First-principles data

La2Cu4SnGe3 [P-4m2] by r²SCAN => field gradient Vzz (La) 5.53 ×10²¹ V/m², field gradient's asymmetry (La) 0.23, quadrupole coupling size (La) 27.5 MHz, highest NQR line (La) 5.87 MHz, field gradient Vzz (Sn) -20.8 ×10²¹ V/m², field gradient's asymmetry (Sn) 0.00
AgTiO(AsO4) [C2/c] by r²SCAN => field gradient Vzz (Ag) 6.82 ×10²¹ V/m², field gradient's asymmetry (Ag) 0.29, field gradient Vzz (Ti) -11.3 ×10²¹ V/m², field gradient's asymmetry (Ti) 0.20, quadrupole coupling size (Ti) 67.2 MHz, highest NQR line (Ti) 14.3 MHz
Ti6CON [#102] by r²SCAN => field gradient Vzz (C) 0.67 ×10²¹ V/m², field gradient's asymmetry (C) 0.57, field gradient Vzz (O) -0.11 ×10²¹ V/m², field gradient's asymmetry (O) 0.13, quadrupole coupling size (O) 0.070 MHz, highest NQR line (O) 0.021 MHz
intermetallic Sr4PdAg2 [#12] by r²SCAN => field gradient Vzz (Pd) -2.53 ×10²¹ V/m², field gradient's asymmetry (Pd) 0.40, quadrupole coupling size (Pd) 40.3 MHz, highest NQR line (Pd) 11.8 MHz, field gradient Vzz (Ag) 5.84 ×10²¹ V/m², field gradient's asymmetry (Ag) 0.17